rutile TiO2, Ta_{Ti}, in the growth that favours it most, with chemical potentials relative to the elements of -1.66 eV for Ta and -2.55 eV for Ti / r²SCAN with HSE06 band edges + a polaron self-interaction correction (remark: not checked against measurements) / formation energy at the VBM for charge state 0 0.07 eV
neutral Ga atom interacting with a neutral Ag atom in vacuum, lowest electronic state found, relative to the separate atoms / scalar-relativistic PBE0 (remark: not checked against measurements) / potential energy of interaction with the atoms 0.3 Å apart 9062.5 eV / potential energy of interaction with the atoms 0.35 Å apart 6058.0 eV / potential energy of interaction with the atoms 0.4 Å apart 4226.6 eV / potential energy of interaction with the atoms 0.45 Å apart 3052.1 eV / potential energy of interaction with the atoms 0.5 Å apart 2179.0 eV / potential energy of interaction with the atoms 0.6 Å apart 1154.0 eV
beta-LiPb, r2SCAN structure / HSE06 + Boltzmann transport with a constant mean free path (remark: the same calculation in r2SCAN missed its lab check; the lattice has imaginary phonons at 295 K in one or more functionals) / 1/(e·abs(mean RH)) at 295 K 60.2 ×10²² cm⁻³ / Hall mobility per nm of mean free path at 295 K 0.123 cm² V⁻¹ s⁻¹
amorphous In-Ga oxide (In:Ga = 1:5), Ga atom (neighbours O at 1.78, 1.81 and 1.84 Å; nearest metal Ga at 2.82 Å; 1.47 Å from the defect) at an O vacancy (charge +1; the missing O was bonded to 1 In and 2 Ga; nearest metals Ga at 1.5 Å, Ga at 2.0 Å, In at 2.5 Å, Ga at 3.3 Å and Ga at 3.6 Å) / LAK on r²SCAN geometries (remark: not checked against measurements; a learned potential made the glass; the isotropic part lacks core polarization; this form is never the stable one in HSE06) / ⁶⁹Ga Fermi-contact hyperfine constant 534 MHz / gallium-69 principal hyperfine value of least magnitude 479 MHz / intermediate-magnitude principal component of the gallium-69 hyperfine interaction 483 MHz / principal ⁶⁹Ga HFCC (largest in magnitude) 642 MHz